Calculated properties

According to PBEsol + Boltzmann transport with a constant relaxation time, orthorhombic Au$_{7}$Rb$_{3}$ (space group Cmmm, orthorhombic) (geometry optimized at the r²SCAN level, axis convention a < c < b) (remark: the same calculation in r2SCAN missed its lab check on Hall coefficients for a constant mean free path; a component's sign depends on the scattering that is assumed; so anisotropic that a polycrystal's value can lie far from the mean) has an ordinary weak-field Hall coefficient at 295 K (negative if electron-like) (field along a) of -2.27 ×10⁻¹⁰ m³/C, an ordinary weak-field Hall coefficient at 295 K (negative if electron-like) (field along b) of -0.877 ×10⁻¹⁰ m³/C, an ordinary weak-field Hall coefficient at 295 K (negative if electron-like) (field along c) of 6.92 ×10⁻¹⁰ m³/C and an ordinary weak-field Hall coefficient at 295 K (negative if electron-like) (averaged over directions) of 1.26 ×10⁻¹⁰ m³/C.

At the BEEF-vdW on rescaled rev-vdW-DF2 geometries level, F in place of one Si atom in the top plane of the Si/Ti-terminated Ti5Si3(0001) surface (F relaxes off the site) (remark: the same calculation in rev-vdW-DF2 missed its lab check on pure metals; metastable, as the impurity lies over 1 eV lower away from the site) shows a substitution energy (F taken from gaseous HF minus ½ H2, Si returned to solid Si) of 0.05 eV.